Simulation summary

We ran r2SCAN on MgCrRhS$_{4}$ (Imma) and found that its density is 3.92 g/cm³, its energy above competing phases is 26 meV/atom and its cohesive energy is 4.27 eV/atom. When ordered SnTe$_{0.2}$S$_{0.8}$ (Cmc2$_{1}$) is calculated with r2SCAN, the density is 5.11 g/cm³, the energy above competing phases is 33 meV/atom and the cohesive energy is 3.45 eV/atom. We ran r2SCAN on CsHfZr3As2Te4 (Pm) and found that its net magnetic moment is 0.00 μB per atom. We ran r2SCAN+rVV10, from the Fermi surface on In$_{4}$S$_{5}$ (I4/m) and found that its mean plasma frequency is 3.92 eV. When a Sc$_{4}$AsSe$_{3}$(10$\bar{1}$0) slab (P$\bar{3}$m1) is calculated with PBEsol, the surface energy is 0.87 J/m². When Ni$_{3}$Mo$_{5}$Si$_{6}$N$_{12}$F$_{12}$ (Pm) is calculated with r2SCAN+rVV10, the formation energy is -1.68 eV per atom. When Rb$_{2}$MoO$_{4}$ (rubidium molybdate) (Fd$\bar{3}$m) is calculated with r2SCAN, the net magnetic moment is 0.00 μB per atom. We ran r2SCAN on a Fe$_{5}$AlSi$_{4}$(1 0 5) slab (P4/mmm) (ISPIN = 1) and found that its work function is 4.89 eV.